Calculated properties

Crystal  Case  Method  Working capacity [mmol/g]
SiO₂ with the ATS framework at 380 K and 8 bar  5% Cl₂, balance N₂, regeneration at 0.02 bar  Ours   (PBE-D4)  1.07